DFT results

compound  case  functional  remark  energy of the equally strained parent crystal relative to the unstrained bulk monoclinic (P21/c) phase [meV per cation]
isolated slab with 8 metal-atom layers built from bulk P42/nmc Hf$_{0.5}$Zr$_{0.5}$O$_{2}$ in the (100) orientation  indexed on a 3.6 × 3.6 × 5.2 Å cell, Hf and Zr in alternate planes, at -1.5% biaxial strain, bare  HSE06 on r2SCAN+rVV10 geometries  not checked against measurements  138.5
free-standing (001) slab of polar orthorhombic (Pca21) ZrO$_{2}$ with 6 cation layers  polar axis c, at -3% biaxial strain, bare, faces named by its polarization as cut  one-shot HSE06 on r2SCAN+rVV10 orbitals and geometries  not checked against measurements  147.2
cubic HfO$_{2}$ (111) slab model (space group P$\bar{4}$3m, 5 cation layers, no substrate)  at -6% biaxial strain, bare, held to its symmetry  PBEsol on r2SCAN+rVV10 geometries  not checked against measurements  305.3